the study of doping limits (r2SCAN, against HSE06's band edges) run on CdZn3O4 (P3m1) finished: n-type doping limit below the conduction-band bottom = -1.76 eV, p-type doping limit above the valence-band top = 0.33 eV, lower doping limit = -1.76 eV
the study of doping limits (r2SCAN+rVV10, against HSE06's band edges) run on Mg2ThTe4 (Pnma) finished: n-type doping limit below the conduction-band bottom = -0.47 eV
the study of doping limits (r2SCAN, against HSE06's band edges) run on orthorhombic sodium tantalum oxide (Pnma) finished: n-type doping limit below the conduction-band bottom = -0.64 eV
the study of doping limits (r2SCAN, against HSE06's band edges) run on Y2(CN2)3 (R-3c) finished: n-type doping limit below the conduction-band bottom = 0.57 eV, p-type doping limit above the valence-band top = 2.09 eV, higher doping limit = 2.09 eV
the study of doping limits (r2SCAN+rVV10, against HSE06's band edges) run on Hf3W5Se10Cl6F6 (Amm2) finished: n-type doping limit below the conduction-band bottom = 2.87 eV
the study of doping limits (r2SCAN+rVV10, against HSE06's band edges) run on NaNbS6 (Cc) finished: n-type doping limit below the conduction-band bottom = 0.76 eV
the study of doping limits (r2SCAN, against HSE06's band edges) run on PbAsO2Cl (P212121) finished: n-type doping limit below the conduction-band bottom = 1.55 eV, p-type doping limit above the valence-band top = 1.34 eV
the study of doping limits (r2SCAN, against HSE06's band edges) run on NaCu3Zr2O6 (C2/m) finished: n-type doping limit below the conduction-band bottom = 1.92 eV
the study of doping limits (r2SCAN+rVV10, against HSE06's band edges) run on Hg2ZnSe3 (Cc) finished: n-type doping limit below the conduction-band bottom = -0.61 eV, p-type doping limit above the valence-band top = -0.15 eV, lower doping limit = -0.61 eV
the study of doping limits (r2SCAN, against HSE06's band edges) run on Li2ZnZr2N4 (Pm) finished: n-type doping limit below the conduction-band bottom = 1.20 eV
the study of doping limits (r2SCAN, against HSE06's band edges) run on zinc-blende gallium(III) phosphide finished: n-type doping limit below the conduction-band bottom = -0.14 eV, p-type doping limit above the valence-band top = -0.85 eV
the study of doping limits (r2SCAN, against HSE06's band edges) run on K2BiNbO6 (R3) finished: n-type doping limit below the conduction-band bottom = -0.47 eV, p-type doping limit above the valence-band top = 1.58 eV
the study of doping limits (r2SCAN+rVV10, against HSE06's band edges) run on ScInSe2 (R3m) finished: n-type doping limit below the conduction-band bottom = 0.48 eV, p-type doping limit above the valence-band top = -0.63 eV
the study of doping limits (r2SCAN, against HSE06's band edges) run on Pr5As2O10Cl (C2/m) finished: n-type doping limit below the conduction-band bottom = 1.34 eV, p-type doping limit above the valence-band top = 1.52 eV
the study of doping limits (r2SCAN, against HSE06's band edges) run on SmBS3 (Pna21) finished: n-type doping limit below the conduction-band bottom = 0.94 eV, p-type doping limit above the valence-band top = 0.47 eV, higher doping limit = 0.94 eV
the study of doping limits (r2SCAN, against HSE06's band edges) run on alpha-boron (R-3m) finished: n-type doping limit below the conduction-band bottom = -0.37 eV, p-type doping limit above the valence-band top = -1.08 eV
the study of doping limits (r2SCAN+rVV10, against HSE06's band edges) run on HgMo3Te6 (R3m) finished: n-type doping limit below the conduction-band bottom = -0.59 eV
the study of doping limits (r2SCAN+rVV10, against HSE06's band edges) run on SbAsSe3 (Pnma) finished: n-type doping limit below the conduction-band bottom = 0.20 eV, p-type doping limit above the valence-band top = 0.00 eV
the study of doping limits (r2SCAN, against HSE06's band edges) run on Tl3InO6 (R-3) finished: n-type doping limit below the conduction-band bottom = -2.50 eV, p-type doping limit above the valence-band top = 1.23 eV
the study of doping limits (r2SCAN, against HSE06's band edges) run on HoWO4Cl (C2/m) finished: n-type doping limit below the conduction-band bottom = 0.41 eV, p-type doping limit above the valence-band top = 0.87 eV
the study of doping limits (r2SCAN, against HSE06's band edges) run on KSr2Ca2N2ClF2 (R3m) finished: n-type doping limit below the conduction-band bottom = 1.06 eV
the study of doping limits (r2SCAN, against HSE06's band edges) run on IrTaO4 (I41md) finished: n-type doping limit below the conduction-band bottom = 1.61 eV
the study of doping limits (r2SCAN, against HSE06's band edges) run on Li3CuO2 (P42/mcm) finished: n-type doping limit below the conduction-band bottom = 2.52 eV, p-type doping limit above the valence-band top = -1.85 eV
the study of doping limits (r2SCAN, against HSE06's band edges) run on Cu2HgGeSe2S2 (C2) finished: n-type doping limit below the conduction-band bottom = 0.12 eV, p-type doping limit above the valence-band top = 0.02 eV